Computed values

| Formula | Case | Method | Remark | Lowest unoccupied level of the slab (after the step, with any gaseous product gone, relative to vacuum) [eV] |
|---|---|---|---|---|
| α-cristobalite SiO2(101) with a single-silanol surface concentration of 4.9 × 10¹⁴ cm⁻² | reaction O-Al(OMe)2* + H2O → O-Al(OH)(OMe)* + MeOH (co-reactant's ligand exchange; following O-H* + Al(OMe)3 → O-Al(OMe)2* + MeOH; the grafted Al is bonded to one O and one OH of the surface), A_cell = 1.63 nm² | HSE06-D3(BJ)//r2SCAN+rVV10 | - | -1.72 |
| otherwise clean AlN(10-10) | reaction NH3(g) + C2H5* → NH2* + C2H6(g) (exchange with a surface group; the molecule's H atom bonds to the surface group's C atom, and the rest of the molecule stays on the surface) at a surface Al atom, H on an adjacent N atom, 1.23 nm² surface cell | HSE06-D3(BJ)//r2SCAN+rVV10 | its k-points omit Γ, so the gap may be too wide | -1.80 |
| H-terminated Si(100)-(2×1) with one H per dimer atom | reaction Si-H* + PCl3 → Si-PCl2* + HCl (ligand exchange on a hydrogen-ended surface), A_cell = 1.18 nm² | r2SCAN+rVV10 | its k-points omit Γ, so the gap may be too wide | -3.85 |
| Ge(111), with one H on each top Ge atom | etch step (*Ge)GeBr3 + HF(g) + H2O(g) → *GeH + GeBr3F(g) + H2O(g) (HF breaking the last Ge-Ge back bond, with H2O as the proton's relay), 1.25 nm² cell | r2SCAN+rVV10 | its k-points omit Γ, so the gap may be too wide | -3.20 |
| otherwise H-covered Si(001)-2×1, with its top layer of Ge | reaction Ga(C2H5)2* → GaH(C2H5)* + C2H4(g) (β-hydride elimination; the group's β H atom goes to the Ga atom that bore the alkyl) at the two atoms of one dimer (Ge-Ga(C2H5)2 and Ge-H), A_cell = 2.36 nm² | r2SCAN+rVV10 | its k-points omit Γ, so the gap may be too wide | -3.17 |